Sb4Si3GeS4 in I-42m by r2SCAN+rVV10 -> density of states N(E) averaged over approximately E$_{F}$ ± 0.4 eV 0.426 states/eV per atom
Ga2GeTe in I-42d, +2% biaxial strain in the (001) plane by CAM-B3LYP -> computed E$_{g}$ (direct) 2.857 eV, strain energy 6.331 meV atom⁻¹, average in-plane normal stress (+ tensile, − compressive) 1.849 GPa
BrF$_{2}$K in P6$_{3}$/mmc by PBEsol -> conduction-band effective mass 1.04 m₀
O$_{3}$RaSn in Pm$\bar{3}$m by r2SCAN -> ΔE$_{f}$ -2.37 eV per atom
In2PBi in I-42d by LDA -> maximum zone-centre phonon frequency ω$_{max}$ of the modelled cell 310.5 cm⁻¹
Ir$_{5}$Mo in Cmmm, at 12 gigapascals by r2SCAN -> volume 13.9 Å³ per atom
C$_{5}$Mo$_{2}$W$_{3}$ in Amm2, lattice parameters set to Ta$_{2}$W$_{3}$C$_{5}$ values by HSE06 -> density of states N(E) averaged over approximately E$_{F}$ ± 0.2 eV 0.124 states/eV per atom
As$_{4}$GeHg$_{2}$Si in I$\bar{4}$, uniaxial strain ε = -2% along [001] by HSE06 (remark: doubtful: the run may have ended in a false, metastable or unconverged electronic or spin state) -> volume 24.6 Å³ per atom